formula; symmetry; case; theory; remark; result
wurtzite ZnO; P63mc; Si on Zn's site next to a vacancy of Zn, charge +2, spin 1, about Cs symmetry, nucleus: O with 4 Zn at 1.95 to 1.98 Å, 3.03 Å from the atom with the most spin, mean of 2 alike; HSE06 hybrid DFT; -; integrated p spin density inside the atomic PAW sphere 0.028 electrons
amorphous phase of In-Ga-Zn-O with 2:2:1 cation stoichiometry; -; "Ga atom (neighbours O at 1.82, 1.84, 1.85 and 1.86 Å; nearest metal Zn at 2.75 Å), defect-free, quenched sample 6"; HSE06 ΔSCF on r²SCAN geometries; "not checked against measurements; a learned potential made the glass"; Ga 2p core-level shift (CLS) from the mean Ga binding energy in the pristine film 0.27 eV
amorphous phase of In-Ga-Zn-O with 2:1:1 cation stoichiometry; -; "O atom (bonded to 2 In and 1 Zn; 3.09 Å from the defect) at interstitial H (charge -1; as H on metal; nearest metals Ga at 1.6 Å, Zn at 2.4 Å, In at 2.7 Å, In at 3.3 Å and In at 3.3 Å)"; r2SCAN meta-GGA; "not checked against measurements; a learned potential made the glass; usually not the lowest form at this charge; without the cell's charged background, about 0.2 eV higher per unit of positive charge; with the core hole its sign may differ"; "initial-state contribution to the O 1s binding energy shift from the average over O atoms in the defect-free film -0.62 eV; initial-state O 1s core-level binding energy shift relative to the same atom in the defect-free structure -0.07 eV"
monoclinic P21/c Hf0.5Zr0.5O2 with 6.25% cation-site La doping and 1.56% of O sites vacant for charge compensation; -; clamped to the polar phase's (001) plane at -2% biaxial strain, in its own lowest orientation, one quasi-random Hf15Zr15La2O63 cell; HSE06 on r²SCAN+rVV10 geometries; not checked against measurements; calculated band gap Eg (counting any defect levels) 5.1 eV
Al(N(CH3)2)Cp adsorbed on Al/Ir-terminated IrAl(110); -; -; rev-vdW-DF2; this method missed its lab check; formation energy referenced to solid Al and gas-phase CH4, NH3 and H2 4.29 eV
Pt(001)/P4mm-BaTiO3(001)/Pt(001) junction in short circuit; -; 16 cation planes thick, ending in TiO2 below and BaO above, fcc Pt strained to fit the film, abrupt single-domain model, polarized toward the top interface, reached by spontaneous reversal from the opposite polarity; LDA on r²SCAN+rVV10 geometries; "the same calculation in HSE06 missed its lab check; a band edge may be pinned at the Fermi level"; "electron Schottky barrier height with polarization pointing away from the interface 0.26 eV; electron barrier height for polarization directed toward the interface 0.78 eV; hole Schottky barrier height with polarization pointing away from the interface 1.53 eV; p-type SBH (polarization into the interface) 1.01 eV"
one adsorbed Mo atom at a step along the close-packed direction of Mo(110) with an alternating Mo–Si edge; -; -; transition-state theory on PBEsol with r²SCAN+rVV10's prefactor; "the same calculation in r2SCAN+rVV10 missed its lab check on barriers; the adatom is metastable, as it's lower once it enters or rearranges the surface; the added element's arrangement is assumed"; "Γ_hop per path on the terrace at 25 °C 68 s⁻¹; Γ_hop per path on the terrace at 100 °C 8600 s⁻¹; Γ_hop per path on the terrace at 250 °C 2.1e+06 s⁻¹; Γ_hop per path on the terrace at 400 °C 4.6e+07 s⁻¹"
dissociation of adsorbed RuOF into adsorbed RuO and F on Ru(0001); -; -; harmonic transition-state theory on RPBE//rev-vdW-DF2; -; "log10 k_fwd (s⁻¹) at 200 °C 2.4; log10 k_fwd (s⁻¹) at 300 °C 4.2; log10 k_fwd (s⁻¹) at 400 °C 5.5; log10 kb (s⁻¹ per site, unit coverages) at 300 °C 6.9"
intermediate in the aqueous cleavage of the Si-O bond of Si(CH3)(OH)2-OSi(OH)3 (a cluster model of a low-k organosilicate) by F⁻; -; "3 further explicit waters, etchant at 1 mol/L, associative path; at this point: adduct"; ωB97M-V/SMD//B3LYP-D4; -; "Si-O Wiberg bond order (bond to the leaving group) 0.51; IAO charge on the central Si atom 1.82 e; intrinsic atomic orbital (IAO) charge of the departing oxygen -1.03 e; WBI(Si–F, new bond) 0.45"
gas-phase reaction Hf(OiPr)4 + H2O → Hf(OH)(OiPr)3 + iPrOH; -; -; ωB97M(2)//PBE0-D3(BJ); not checked against measurements; 298 K reaction enthalpy 14.0 kJ/mol
Al(N(CH3)2)3 adsorbed on Al-terminated RuAl(100); -; -; RPBE//rev-vdW-DF2; the same calculation in rev-vdW-DF2 missed its lab check on binding energies; "G_ads (harmonic), 10 Pa, 200 °C 0.43 eV; G_ads (harmonic), 10 Pa, 300 °C 0.75 eV; G_ads (harmonic), 10 Pa, 400 °C 1.07 eV"
HCOOH on the 0.5 ML threefold-O (2×1) precovered W(110) surface; -; coverage 0.88 per nm², intact; rev-vdW-DF2; "not checked against measurements; at best metastable, as a reacted form is lower in r2SCAN+rVV10"; binding energy to the surface (negative if bound) -1.06 eV
AlCl3 on bare C-type (bixbyite) In2O3(111); -; coverage 0.56 per nm², intact; r²SCAN+rVV10; -; "total Bader charge summed over the adsorbate atoms, net of nuclear charge 0.05 e; change in vacuum level on adsorption 0.69 eV"
single Ru atom on freestanding 1H-MoS2 monolayer with an S divacancy formed by removing the top and bottom S atoms of one column; -; where it lands, in a periodic sheet of 79 atoms; HSE06+rVV10 on r²SCAN+rVV10 geometries; -; "highest occupied molecular orbital (HOMO) energy with respect to the vacuum on the atom's side of the sheet -5.88 eV; LUMO level, with the atom-side vacuum level as zero -4.38 eV"
reaction SiH2I2* → SiH2I* + I* on Si-terminated PtSi(011) (axes b < a < c) precovered with 3.8 CH2CHCH2 per nm²; -; 1.58 nm² cell; harmonic transition-state theory on rev-vdW-DF2; "this method missed its lab check on clean surfaces' barriers; the barrier may be too high, as the path starts above the reactants' lowest state"; "log10 k_fwd (s⁻¹) at 200 °C 2.7; log10 k_fwd (s⁻¹) at 300 °C 4.4; log10 k_fwd (s⁻¹) at 400 °C 5.6; log10 kb (s⁻¹ per site, unit coverages) at 300 °C -2.0; log10(reaction probability per collision from the gas) at 300 °C, site blocking by the layer ignored -8.2"
bare Ir(111); -; "Cl atom (in Cl2Ti; bonded to Ti, and to Ir of the surface) of the adsorbed product of the step TiCl3* → TiCl2* + Cl* (earlier: TiCl4 dissociates at its bond to Cl), coverage 0.98 per nm²"; PBEsol ΔSCF on r²SCAN+rVV10 geometries; "not checked against measurements; the product may have lower forms"; Cl 2p3/2 binding energy shift relative to Cl bonded to Ti in gas-phase TiCl4 (work function of the adsorbate-free surface added) -1.78 eV